{"formula": "Au₃Sn", "sg": "Pmmn, #59", "xc": "PET-OMAD-S (machine-learned potential)", "incompressibility [GPa]": 117}